1. rutile GeO2 (P42/mnm), +0.8% uniaxial strain along [100]: GLLB-SC harmonic mean of the directional hole effective masses 1.629 m_e
2. wurtzite tin carbide, initially wurtzite: r2SCAN+rVV10 ΔEf 0.67 eV per atom
3. PI3 (phosphorus triiodide) (R-3), external pressure of 8 GPa: GLLB-SC electron effective mass m* 0.29 m_e
4. LaSbV2O8 (I-4m2): PBE+U net magnetization 0.00 μ_B/atom
5. Ti3PdSi4 (titanium palladium silicide) (Pm): GGA-PBEsol density of states N(E) averaged over approximately EF ± 0.2 eV 0.691 states/eV per atom
6. Ge5Si (P3m1): Tersoff (force field) atomic volume 22.2 Å3/atom
7. Al2NP (P3m1): GGA-PBE lattice constant a 3.493 angstrom, c 5.800 angstrom, density 2.682 g/cm^3, average nearest-neighbor distance ⟨dNN⟩ 2.041 angstrom, shortest N nearest-neighbour distance 1.914 angstrom, maximum first-shell N–neighbour separation r_max 2.074 angstrom
8. GaBP2 (R3m): SCAN (remark: doubtful: it includes the strain energy of another functional's geometry) ΔEf -0.21 eV per atom
9. Bi2Te3 (R-3m), +1% biaxial strain in the (0001) plane: HSE03 calculated smallest valence-to-conduction band gap at the same k-point 0.400 eV [observed: unstrained Bi2Te3 (R-3m): smallest direct gap = 0.18 eV]
10. Pb2SnTiO6 (lead tin titanium oxide) (Fm-3m): GGA-PBEsol bulk modulus 177 GPa
11. TiSiO4 (titanium orthosilicate) (Pmma): PW91 (remark: doubtful) harmonic mean of the directional hole effective masses 1.345 m_e
12. Sn2GeSiO8 (P2/m), +2.25% biaxial (001) strain at constant perpendicular cell length: GGA-PBE (remark: doubtful) E(ε) − E(0) 15.78 meV atom⁻¹
13. TaAl2 (Fm-3m): PET-OMat-S (machine-learned potential) (remark: without LO-TO splitting) highest Γ-point phonon frequency 248 cm⁻¹
14. Hf3Ti2MoN6 (Pm), -1.6% biaxial strain in the (010) plane: r²SCAN maximum first-shell N–neighbour separation r_max 2.273 angstrom, out-of-plane strain normal to (010) 1.122 %
15. TlBiSe2 (R-3m): TASK electron effective mass m* 0.18 m_e
16. ZrWSe2S2 (P3m1): PBE+D3(BJ) atomic volume 20.6 Å3/atom